Calculated properties

TaPt₂S₃Se₃ (Cm) | mBEEF | density of states within about 0.4 eV of the Fermi level: 0.415 states/eV per atom
Mn₂Fe₂N (P4/mmm) | LDA (remark: doubtful: it includes the strain energy of another functional's geometry) | energy of mixing from Mn4N and Fe4N in the Pm-3m structure: -48.83 meV/atom
Rh₅Pb₃ (Cmmm) | r²SCAN | lattice constant a: 7.518 Å | lattice constant b: 8.639 Å | lattice constant c: 4.229 Å | density: 13.74 g/cm³ | mean distance to the nearest neighbour: 2.758 Å
In₃Te₄ (R-3m), +1% biaxial strain in the (0001) plane, other dimensions held | HSE06+D3(BJ) | density of states within about 0.2 eV of the Fermi level: 0.175 states/eV per atom | energy relative to the unstrained cell: 2.095 meV/atom | mean in-plane stress, positive in tension: 1.148 GPa
wurtzite-derived Zn₃MoN₄ | vdW-DF3-opt2 | calculated band gap: 2.15 eV
Al₂S₃ (Cc) | PET-OMat-S+D3(BJ) (machine-learned potential) | formation energy: -1.15 eV per atom; vs experiment: Al2S3 (P61): formation enthalpy -172.9 kcal/mol (298 K, combustion microbomb calorimetry)
PtCoNi₂Si₂ (P4mm) | PET-OMat-S (machine-learned potential) | elastic constant C44: 62.38 GPa | Poisson's ratio (Hill average): 0.345 | longitudinal speed of sound in a polycrystal: 5.491 km/s | transverse speed of sound in a polycrystal: 2.671 km/s | elastic Debye temperature: 388.6 K
GeSi11C2 (R3m), -2.4% uniaxial strain along [0001], other dimensions held | GGA-PBEsol | lowest optical phonon at the zone centre (negative if imaginary): 53.76 cm⁻¹
HfAu5Al (P4/mmm) | HSE06 (remark: doubtful: it includes the strain energy of another functional's geometry) | formation energy: -0.28 eV per atom
MnP-type VS, +1.5% shear strain between [001] and [100] | GGA-PBEsol (remark: without LO-TO splitting) | highest zone-center phonon: 421 cm⁻¹
CdO (R3m), -1% uniaxial strain along [0001] | HSE06 | calculated smallest direct gap: 1.072 eV | energy relative to the unstrained cell: 0.355 meV/atom | uniaxial stress, positive in tension: -0.685 GPa; vs experiment: CdO (Fm-3m): smallest direct gap 2.26 eV (polycrystal, optical, degenerate n-type, annealed at 900 C, Burstein shifted, photocurrent spectroscopy)
CsRbK₂Au₂Sb₂ (Pm) | GGA-PBEsol | shear modulus (Hill average): 6.61 GPa | Young's modulus (Hill average): 17.54 GPa | highest zone-centre vibration of the computed cell: 179.8 cm⁻¹ | energy of mixing from RbKAuSb and CsKAuSb in the Ama2 structure: 0.869 meV/atom | Poisson's ratio (Hill average): 0.327 | longitudinal speed of sound in a polycrystal: 2.177 km/s
Ga₄P₂AsSb (Pmm2) | SCAN | hole mass (harmonic mean over directions): 0.133 m_e
Cu₂SiS₂Te (Imm2) | DD-RSH-CAM | calculated band gap: 1.89 eV
RuAlCl₆ (R-3m), +2% uniaxial strain along [0001], other dimensions held | r2SCAN+rVV10 (remark: not the ground state) | magnetic moment: 0.00 μB per atom
B₂Al₄AsSb₅ (P3m1) | r²SCAN (remark: without LO-TO splitting) | highest zone-center phonon: 545 cm⁻¹